First-principles data

crystal	case	method	remark	result
ligand-exchange equilibrium [Pt(NH3)(OH)4(H2O)] + NH3 ⇌ [Pt(NH3)2(OH)4] + H2O in water	-	ωB97M-V/SMD//B3LYP-D4 with 12 explicit outer waters plus a DLPNO-CCSD(T) correction found without them	not checked against measurements, and ωB97M-V/SMD's mean absolute error on binding constants is 2.5 log units	log K value for the reaction at 25 °C 11.2
aqueous-phase ligand substitution step [Hf(OH)2(H2O)6]²⁺ + C2H6O2 ⇄ [Hf(C2H5O2)(OH)(H2O)6]²⁺ + H2O	ligand, in any protonation state: ethylene glycol	ωB97M-V/SMD//B3LYP-D4 with 12 explicit outer waters	not checked against measurements, and ωB97M-V/SMD's mean absolute error on binding constants is 2.5 log units	log K value for the reaction at 25 °C 0.8; Δ_rG⦵(25 °C) -4.5 kJ mol⁻¹
ligand-exchange equilibrium [Zr(OH)4(H2O)2] + C7H6O2 ⇌ [Zr(C7H5O2)(OH)3(H2O)2] + H2O in water	ligand, in any protonation state: benzoate	r²SCAN-D4/SMD//B3LYP-D4 with 12 explicit outer waters	not checked against measurements, and ωB97M-V/SMD's mean absolute error on binding constants is 2.5 log units	log K value for the reaction at 25 °C 3.1
aqueous-phase ligand substitution step [Hf(OH)2(H2O)6]²⁺ + C6H6O ⇄ [Hf(C6H5O)(OH)(H2O)6]²⁺ + H2O	ligand, in any protonation state: phenolate	LC-ωPBE-D3(BJ)/SMD//B3LYP-D4 with no outer waters	not checked against measurements, and ωB97M-V/SMD's mean absolute error on binding constants is 9.3 log units	log K value for the reaction at 25 °C 1.3
the aqueous equilibrium [VO2(C2H4O2)(H2O)3]⁺ + C2H4O2 ⇌ [VO2(C2H4O2)2(H2O)2]⁺ + H2O	ligand, in any protonation state: acetate	ωB97M-V/SMD//B3LYP-D4 with no outer waters	not checked against measurements, and ωB97M-V/SMD's mean absolute error on binding constants is 9.3 log units	log K value for the reaction at 25 °C -2.5; Δ_rG⦵(25 °C) 14.4 kJ mol⁻¹
reaction [Sb(OH)4]⁻(aq) + C6H8O7(aq) ⇌ [Sb(C6H4O7)(H2O)2]⁻(aq) + 2 H2O	ligand, in any protonation state: citrate	ωB97M-V/C-PCM//B3LYP-D4 with no outer waters	not checked against measurements, and ωB97M-V/SMD's mean absolute error on binding constants is 9.3 log units	log K value for the reaction at 25 °C 13.1
reaction [Ge(OH)5]⁻(aq) + C2H6O2(aq) ⇌ [Ge(C2H4O2)(OH)3]⁻(aq) + 2 H2O	ligand, in any protonation state: ethylene glycol	PBE0-D3(BJ)/SMD//B3LYP-D4 with 12 explicit outer waters	not checked against measurements, and ωB97M-V/SMD's mean absolute error on binding constants is 2.5 log units	log K value for the reaction at 25 °C 4.0
the aqueous equilibrium [Ge(OH)5]⁻ + C7H6O3 ⇌ [Ge(C7H4O3)(OH)3]⁻ + 2 H2O	ligand, in any protonation state: salicylate	ωB97M-V/C-PCM//B3LYP-D4 with no outer waters	not checked against measurements, and ωB97M-V/SMD's mean absolute error on binding constants is 9.3 log units	log K value for the reaction at 25 °C 7.7